DFT results

Calculations on oxygen vacancy (V_O) close to the interface between amorphous ZrO2 and amorphous Al2O3 (layer: amorphous Al2O3, distance from interface 1: 3.0 Å, bonded atoms: 3 Al) with HSE06 (remark: one site in one model; the glass itself may hold the carrier; not converged with the cell's size; a lower structure may be missing; this method missed its lab check) yield a (+2/0) charge transition level above the VBM of amorphous ZrO2 of 4.34 eV, an EC − Et (+2/0, a-ZrO2) of 0.73 eV, a (+2/0) charge transition level above the VBM of amorphous Al2O3 of 4.28 eV and an EC − Et (+2/0, a-Al2O3) of 1.15 eV. Calculations on an O vacancy with added 2 H near the interface of amorphous HfO2 on amorphous In2O3 (2.0 Å into the amorphous HfO2 from interface 1) with HISS (remark: one site in one model; shallow levels aren't counted; the passivant doesn't stay bonded at the defect) yield a stable defect charge from VBM to CBM of amorphous In2O3 of 4 e. With B2GP-PLYP-D3(BJ)//ωB97X-D3(BJ), we obtain for gaseous [AlH3]2 (name: aluminium trihydride dimer) a first vertical ionization energy of 11.03 eV and an IP_ad of 9.63 eV. Calculations on a free-standing (001)-oriented anatase TiO2 film (I41/amd, 6 cation layers thick) (2×2 slab, coverage of 1 NH3 per 57 Å² on each face) with PBEsol on r²SCAN+rVV10 geometries (remark: not checked against measurements; sensitive to the arrangement of H) yield an absolute difference in E_vac between the top and bottom surfaces of 0.00 eV. With r²SCAN on HSE06 geometries, we obtain for V_Ga in β-Ga2O3 (charge 0, spin 1/2, on the Ga site with 4 O at a mean 1.84 Å, about C1 symmetry, nucleus: Ga with 5 O at 1.88 to 2.10 Å, 3.79 Å from the atom with the most spin) (remark: this charge is never the stable one; the isotropic part lacks core polarization; in a test radical the isotropic part was over 25% off the all-electron value) an isotropic hyperfine parameter a(⁶⁹Ga) of -8.12 MHz and a Ga-69 dipolar hyperfine constant A_dip (A∥ = A_iso + 2A_dip) of 0.70 MHz. With HSE06, we obtain for Hf_B in BN (space group F-43m) (remark: a further charge may be stable; this method missed its lab check) a highest stable charge q of 1 e and a lowest stable charge state q of 0.00 e. Calculations on an O atom (bonded to 2 In and 1 Ga; to 3 In and 1 Ga without the defect; 2.32 Å from the defect) at an O vacancy (charge +2; the missing O was bonded to 1 In and 2 Ga; nearest metals Ga at 2.0 Å, Ga at 2.1 Å, In at 2.2 Å, Ga at 3.2 Å and In at 3.2 Å) in amorphous In-Ga mixed oxide with a molar In-to-Ga ratio of 3:1 with LAK on r²SCAN geometries (remark: such values missed their lab check; a learned potential made the glass; the sign means little, as η is near 1) yield a C_Q(¹⁷O) of 3.85 MHz. Calculations on H at an interstitial site in amorphous Ga-Zn oxide (Ga:Zn = 5:1 at. ratio) (site mean, EF set to the CBM, μ = ½E(H2)) with HSE06 (relaxed in HSE06) (remark: a learned potential made the glass; not checked against measurements; some of its traps are shallow in r2SCAN, and may ionise in a larger cell) yield a charged-state formation energy (q = -1) of 0.39 eV.